DFT results

triclinic NbSeSI2 (space group P-1) | HSE06+D3 | a 6.889 Å | length of lattice vector b 6.904 Å | lattice constant c 7.997 Å | mass density 5.090 g/cm3 | mean distance to the closest neighbouring atom 2.528 Å | mean interlayer d-spacing 7.122 Å
orthorhombic Ag3PSe4 (space group Pmn21), Ni_Ag center (site 2 of 2), 1 out of 12 | r2SCAN | a 7.967 Å | length of lattice vector b 7.236 Å | lattice constant c 6.631 Å | avg. dopant–NN distance (6 neighbors) 2.719 Å | per-atom volume change ΔV/V0 -2.029 %
MgZrN2, (001) film, ~11 Å thick ({11-20} of the parent hexagonal lattice) | PBEsol | a 4.444 Å | length of lattice vector b 6.404 Å | mean distance to the closest neighbouring atom 2.066 Å | vertical distance between the top and bottom atoms 9.396 Å
InGa5Al2N8 (space group C222) | r2SCAN | a 9.053 Å | length of lattice vector b 9.057 Å | lattice constant c 4.525 Å
triclinic In5Al2NP6 (space group P1), C_P center (site 3 of 6), 1 out of 12 | r2SCAN | a 3.880 Å | length of lattice vector b 8.847 Å | lattice constant c 9.755 Å | avg. dopant–NN distance (4 neighbors) 2.071 Å | per-atom volume change ΔV/V0 -3.841 %
D019 Fe3Ga, Si_Fe center, 1 out of 18 | r2SCAN | a 5.185 Å | lattice constant c 4.227 Å | avg. dopant–NN distance (12 neighbors) 2.580 Å | per-atom volume change ΔV/V0 0.591 %
orthorhombic GeSi2 (space group Fmmm) | PBEsol | a 3.890 Å | length of lattice vector b 9.456 Å | lattice constant c 28.77 Å
orthorhombic NbCuSn (space group Pnma) | r2SCAN | a 6.645 Å | length of lattice vector b 3.910 Å | lattice constant c 7.894 Å | mass density 8.913 g/cm3 | mean distance to the closest neighbouring atom 2.589 Å | smallest interatomic separation 2.487 Å